Calculated properties

Q: What does harmonic transition-state theory on optB88-vdW//rev-vdW-DF2 give for the reaction NO* → N* + O* on Sc/Si-terminated ScSi(010) (axes c < a < b) (remark: the same calculation in rev-vdW-DF2 missed its lab check on barriers)?
A: The log10 of the forward rate constant in s⁻¹ at 200 °C is 13.0, the log10 of the forward rate constant in s⁻¹ at 300 °C is 13.0 and the log10 of the forward rate constant in s⁻¹ at 400 °C is 13.0.

Q: What does GGA-PBEsol give for (Ga, Cl) co-doped rutile TiO2 with 1 Ga replacing Ti and 1 Cl replacing O in 8 formula units (lowest arrangement found, stress-free, space group Cm, the ideal rutile cell's axes a ≤ b) (remark: the same calculation in PBEsol on the r2SCAN+rVV10 structure missed its lab check)?
A: The optical dielectric constant along the a axis is 6.21, the clamped-ion permittivity along the b axis is 6.21 and the ε∞ (E ∥ c) is 7.38.

Task: estimate the scalar-relativistic r2SCAN result for the isolated neutral W–Tl diatomic system (lowest electronic state found, classical scattering by the repulsive part of the potential, W striking Tl at rest, by laboratory energy) (remark: not checked against measurements).
Answer: nuclear contribution to the stopping cross section at 190 eV 560 eV Å², nuclear contribution to the stopping cross section at 570 eV 1090 eV Å², nuclear contribution to the stopping cross section at 1900 eV 2160 eV Å² and nuclear contribution to the stopping cross section at 5699 eV 3780 eV Å²

Task: estimate the PBEsol on HSE06 geometries result for the model's 56 O atoms bonded to two Si in the amorphous SiO2 in a stack of amorphous InGaZnO4 with an amorphous SiO2 overlayer (model #2) (remark: atoms' shifts narrowly missed their lab check; one small model of the interface; includes this model's interface dipole).
Answer: mean initial-state O 1s core-level shift (CLS), referenced to the average BE inside the a-InGaZnO4 -0.09 eV, lowest initial-state O 1s BE shift with respect to the average line position inside the a-InGaZnO4 -0.65 eV and maximum initial-state O 1s core-level shift relative to the mean line inside the amorphous InGaZnO4 0.50 eV